Calculated properties

Crystal & Space group & Case & Method & Remark & Energy of formation [eV per atom] & lab value \\
\hline
Y2O3 & R-3c & - & RPBE & doubtful: it includes the strain energy of another functional's geometry & -3.4 & Y2O3 (Ia-3): formation enthalpy = -1900 kJ/mol (298 K) \\
GeS & F-43m & - & rVV10 & - & -0.1 & GeS (Pnma): formation enthalpy = -69 kJ/mol, or -0.358 eV/atom (298 K) \\
orthorhombic TaNbMoSi6 & P222_1 & P2221 site ordering, fraction of unlike pairs = 0% & GGA-PBEsol & - & -0.6 & - \\
V2SnGeH2 & Pmm2 & - & DFT-LDA & doubtful: it includes the strain energy of another functional's geometry & -0.2 & - \\